Computed values

We ran DFT-HSE06 on niobium vanadium carbide (NbVC) (Cmmm, No. 65) (remark: doubtful: it includes the strain energy of another functional's geometry) and found that its ΔE$_{f}$ is -0.56 eV/atom.